Computed values

Substitutional Pb on the In site (site 1 of 2) in ordered In0.75Al0.25P (space group I-42m) (substituted fraction x = 1/12) was studied in r²SCAN, where its lattice constant a equals 5.818 Å, its lattice constant c equals 11.62 Å, its mean distance from the doped site to its 4 nearest neighbours equals 2.705 Å and its change in volume per atom equals 1.372 %.
Substitutional Nb on the Ta site in Mo3W5Ta (space group P-1) (substituted fraction x = 1/4) was studied in r²SCAN, where its lattice constant a equals 5.265 Å, its lattice constant b equals 7.107 Å, its lattice constant c equals 8.240 Å, its mean distance from the doped site to its 8 nearest neighbours equals 2.766 Å and its change in volume per atom equals 0.011 %.
Within r²SCAN, TaNiSi (space group Pnma) is found to have a lattice constant a of 6.181 Å, a lattice constant b of 3.667 Å and a lattice constant c of 7.012 Å.
Within r²SCAN, substitutional P on the O site (site 1 of 2) in Rh2O3 (dirhodium trioxide) (space group Pbcn) (substituted fraction x = 1/24) is found to have a lattice constant a of 7.290 Å, a lattice constant b of 5.243 Å, a lattice constant c of 5.444 Å, a mean distance from the doped site to its 4 nearest neighbours of 2.132 Å and a change in volume per atom of 2.531 %.
MgCd3SeTe3 (space group Amm2) was studied in r²SCAN, where its lattice constant a equals 4.553 Å, its lattice constant b equals 9.091 Å and its lattice constant c equals 12.83 Å.
Within r²SCAN, FeIr4ZnGa2 (space group P4/mmm) is found to have a lattice constant a of 4.260 Å and a lattice constant c of 6.005 Å.
Mo3S3Se2Te (space group P3m1) was studied in r²SCAN+D3(BJ), where its lattice constant a equals 3.272 Å and its lattice constant c equals 19.26 Å.
Within r²SCAN, Ta5BGe3 (space group P63/mcm) is found to have a lattice constant a of 7.682 Å and a lattice constant c of 5.334 Å.
Substitutional Ru on the Co site in CoFe5Mn2 (space group I4/mmm) (substituted fraction x = 1/4) was studied in r²SCAN, where its lattice constant a equals 5.839 Å, its lattice constant c equals 5.854 Å, its mean distance from the doped site to its 8 nearest neighbours equals 2.598 Å and its change in volume per atom equals 1.510 %.
Au6PdMg (space group Fmmm) was studied in r²SCAN, where its lattice constant a equals 5.780 Å, its lattice constant b equals 8.128 Å, its lattice constant c equals 11.62 Å, its density equals 15.97 g/cm³, its mean distance to the nearest neighbour equals 2.857 Å and its shortest distance between two atoms equals 2.835 Å.
In2Ga3As4Sb (space group I-4m2) was studied in r²SCAN, where its lattice constant a equals 4.189 Å and its lattice constant c equals 29.80 Å.
Substitutional Si on the C site in Mn4C (space group Pm-3m) (substituted fraction x = 1/7) was studied in r²SCAN, where its lattice constant a equals 4.087 Å, its mean distance from the doped site to its 6 nearest neighbours equals 2.310 Å and its change in volume per atom equals 11.94 %.